Simulation summary

At the HSE06 hybrid DFT level, a defect pair of oxygen-site fluorine and gallium-site titanium in monoclinic Ga2O3 (charge +1, spin 1/2, on the O site with 3 Ga at a mean 1.91 Å and the Ga site with 6 O at a mean 2.00 Å, about C1 symmetry, nucleus: Ga with 4 O at 1.83 to 1.88 Å, 3.45 Å from the atom with the most spin) (remark: rough, as it's sensitive to the k-mesh; the isotropic part lacks core polarization) shows an A_iso(⁶⁹Ga) of 18.8 MHz and a dipolar hyperfine coupling T(⁶⁹Ga) (A∥ = A_iso + 2T) of 0.80 MHz. At the r2SCAN on HSE06 geometries level, Be on Ga's site next to a vacancy of Ga in wurtzite GaN (P63mc) (charge -1, spin 3/2, about C1 symmetry, nucleus: Ga with 4 N at 1.93 to 1.96 Å, 1.93 Å from the atom with the most spin) (remark: the isotropic part lacks core polarization; in a test radical the isotropic part was over 25% off the all-electron value) shows an A_iso(⁶⁹Ga) of -41.3 MHz and a dipolar hyperfine coupling T(⁶⁹Ga) (A∥ = A_iso + 2T) of 0.67 MHz.